With r2SCAN+rVV10 with independent particles and HSE06's gap, at long wavelengths, we obtain for CuAlF6 (No. 148) (gap: HSE06, wavelength: 589, thickness: 500) a zero-frequency IPA refractive index n(0) of 1.66 and a Δn(ω→0) in the IPA of 0.021.

With r2SCAN+rVV10, we obtain for Bi2Zn2Sb4Te4Se3S4 (No. 164) a magnetization M of 0.00 μ_B/atom.